We ran HSE06 on LuCuGa (space group P6_3/mmc, #194) and found that its incompressibility is 86 GPa.
We ran r2SCAN+D3(BJ) on Hf3S2Se3Te (space group P3m1, #156) (-2.4% biaxial strain in the (0001) plane, other dimensions held) and found that its lowest zone-center optical phonon frequency (negative if imaginary) is 19.29 1/cm.
We ran LDA on Ta3Ir5 (space group Amm2, #38) (at 12 GPa) and found that its D(E) averaged from about 0.2 eV below to about 0.2 eV above EF is 0.545 states/eV per atom.
When Ti2Ge5C7 (space group R3m, #160) (+1.2% biaxial strain in the (0001) plane) is calculated with r2SCAN (remark: without LO-TO splitting), the highest phonon wavenumber at q = 0 (without LO–TO splitting) is 769 1/cm.